Simulation summary

Compound	Symmetry	System	Method	V/N [Å^3/atom]
MoWO6	P4mm	-2% biaxial strain in the (001) plane	DFT (r2SCAN)	13.9